Calculated properties

pristine (111) facet of Au, ordered monolayer of the amine C6H7N (R-NH2 → RNH2*, R = phenyl), 2-molecule cell, 3.92 molecules/nm² / r2SCAN+rVV10 on rev-vdW-DF2 geometries (remark: this kind of calculation missed its lab check; such changes were mostly too negative; without the herringbone reconstruction; not every molecule is bonded to the surface) / overlayer-induced change in work function ΔW: -1.33 eV